compound; case; functional; remark; result
pristine (100) surface of TiN; "MoCl5 adsorbed on a full inhibitor layer of iodoethane (bound by EtI → C2H5* + I*; 1.7 per nm²), less one molecule per cell,, 1.78 nm² cell, gas at 10 Pa"; transition-state theory on r²SCAN+rVV10; "not checked against measurements; its electronic state is in doubt; the inhibitors move aside, over an unknown barrier; with estimated vibrations"; common logarithm of the fraction of sites occupied by the intact molecule at equilibrium at 400 °C, disregarding reactions 0.0
pristine W(110); "H2 adsorbed on a full inhibitor layer of 1,3-dimethylimidazol-2-ylidene (bound by IMe → C5H7N2* + ½ H2; 3.4 per nm²), 1.48 nm² cell, gas at 10 Pa"; transition-state theory on rev-vdW-DF2//r²SCAN+rVV10; r2SCAN+rVV10 missed its lab check on layers' densities and losses; common logarithm of the fraction of sites occupied by the intact molecule at equilibrium at 250 °C, disregarding reactions -7.4
amorphous HfO2 with 6.7 OH per nm²; "methoxo(methyl)bis(methylcyclopentadienyl)hafnium adsorbed on a full inhibitor layer of ethanol (bound by EtOH + OH* → C2H5O* + H2O; 5.9 per nm²), 1.19 nm² cell, gas at 10 Pa"; transition-state theory on rev-vdW-DF2//r²SCAN+rVV10; "not checked against measurements; one patch of a glass that a learned potential made; with estimated vibrations"; common logarithm of the fraction of sites occupied by the intact molecule at equilibrium at 250 °C, disregarding reactions -8.9
pristine Ru(0001); (1,3-cyclohexadiene)(methylcyclopentadienyl)iridium adsorbed, 1.01 nm² cell, gas at 10 Pa; transition-state theory on rev-vdW-DF2//r²SCAN+rVV10; "this method missed its lab check on desorption; crowded by its periodic images; the adsorbed molecule has a nearly broken bond"; common logarithm of the fraction of sites occupied by the intact molecule at equilibrium at 250 °C, disregarding reactions 0.0
a-SiO2 slab with 4.1 surface OH per nm²; bis(N,N'-diisopropylacetamidinato)cobalt adsorbed, 1.45 nm² cell, gas at 10 Pa; transition-state theory on HSE06-D3(BJ)//r²SCAN+rVV10; "not checked against measurements; one patch of a glass that a learned potential made; the slab has a lower form"; common logarithm of the fraction of sites occupied by the intact molecule at equilibrium at 250 °C, disregarding reactions -3.3
pristine Cu(111); "tetrakis(dimethylamido)hafnium adsorbed on a full inhibitor layer of butanoic acid (bound by nPrCOOH → C4H7O2* + ½ H2; 6.1 per nm²), 1.48 nm² cell, gas at 10 Pa"; transition-state theory on rev-vdW-DF2//r²SCAN+rVV10; "not checked against measurements; with estimated vibrations"; common logarithm of the fraction of sites occupied by the intact molecule at equilibrium at 250 °C, disregarding reactions -11.2